{"formula": "Cs2LiNd(BO3)2", "sg": "Pbcm", "xc": "DFT-r2SCAN", "rigidity modulus [GPa]": 27.9, "elastic modulus (E) [GPa]": 72.1, "ν": 0.29, "density [g cm⁻³]": 4.77, "modulus of hydrostatic compression [GPa]": 57.7, "universal elastic anisotropy index": 0.21}
{"formula": "Rh3Cu5", "sg": "R-3m", "xc": "DFT-r2SCAN", "rigidity modulus [GPa]": 71.8, "elastic modulus (E) [GPa]": 192, "ν": 0.34, "density [g cm⁻³]": 10.4, "modulus of hydrostatic compression [GPa]": 196, "universal elastic anisotropy index": 1.3}